Within PBEsol, InGaAlSb3 (P3m1, No. 156) (under uniaxial strain of -1% in the [1-100] direction) is found to have a lattice constant a of 4.401 Å, a lattice constant c of 10.87 Å, a density of 5.213 g/cm³, a mean distance to the nearest neighbour of 2.678 Å, a shortest distance from Ga to its first shell of neighbours of 2.657 Å and a longest distance from Ga to its first shell of neighbours of 2.686 Å.
Within PBEsol, L12 MgAg3 ((001) plane strained biaxially by +1.5%, remaining dimensions unchanged) (remark: without LO-TO splitting) is found to have a highest zone-center phonon frequency of 216 cm-1.